According to TPSS, ZrTiGe in I4/mmm, tetragonal has a mean atomic volume of 17.7 Å3/atom.
At the DFT-r2SCAN level, ordered CuIn0.5Ga0.5S2 in I-4, tetragonal (+1.5% uniaxial strain along [110], other dimensions held) shows a lowest zone-center optical phonon frequency (negative if imaginary) of 74.80 cm^-1.
According to DFT-r2SCAN, Li2PbF6 in P-31m, trigonal has an orientation-averaged phonon thermal conductivity at room temperature of 4.144 W/mK, a phonon thermal conductivity κph in the plane normal to c at room temperature of 3.805 W/mK, a lattice thermal conductivity in the c direction at room temperature of 4.821 W/mK and a lattice thermal conductivity (κxx + κyy + κzz)/3 at room temperature with one isotope per element of 4.149 W/mK.
At the optB86b-vdW level, Y3InO in Pm-3m shows an electronic density of states near the Fermi level (within about 0.2 eV) of 0.574 states/eV per atom.
According to DFT-HSE06, In3Al4As7 in R3m, rhombohedral has a lowest zone-center optical phonon frequency (negative if imaginary) of 31.82 cm^-1.
At the DFT-PBEsol level, Si3C in C2/m, monoclinic shows a mean atomic volume of 14.6 Å3/atom.
At the SCAN level, Be2CuInTe4 in I-42m, tetragonal (on the lattice of Be2CuGaTe4) shows a calculated direct gap Eg,dir of 1.512 eV.
At the BLYP level, ordered Cd0.2Hg0.4Zn0.4Se in R3m, rhombohedral (remark: doubtful: it includes the strain energy of another functional's geometry) shows a formation enthalpy of -0.41 eV atom⁻¹.
At the DFT-r2SCAN level, CdTe in Cm, monoclinic shows a calculated energy band gap of 1.19 eV. Experiment gives CdTe (sphalerite, F-43m) a band gap of 1.5 eV (at Γ).
At the vdW-DF3-opt2 level, Zn4S3Te in R3m (-4.5% uniaxial strain along [0001]) shows a ΔE vs. the undeformed cell of 14.80 meV per atom and a uniaxial stress (tension positive) of -4.771 GPa.
According to PET-MAD-S 1.6+D3(BJ) (machine-learned potential), CaAlGaPo4 in I222, orthorhombic has a bulk modulus B of 27 GPa.
At the DFT-r2SCAN level, YbNi2Si2 in I4/mmm shows a lowest zone-center optical phonon frequency (negative if imaginary) of 131.0 cm^-1.